First-principles data

| compound | symmetry | system | method | remark | WF [eV] |
|---|---|---|---|---|---|
| tetragonal Ta8Ru intermetallic | I4/mmm | (110) surface, slab thickness = 6.9 Å | r2SCAN+SOC | - | 4.91 |
| CrIr5 | P-62m | (10-10) surface, 12.2 Å film | HSE06 hybrid DFT | doubtful: the cells may be in different spin or electronic states, so their differences needn't come from the stated change | 4.90 |